[PBEsol + spin-orbit coupling] Sc₂AsTe in P6₃/mmc, no. 194: electrical resistivity along the a axis at room temperature = 17 μΩ-cm, electrical resistivity along the c axis at room temperature = 150 μΩ-cm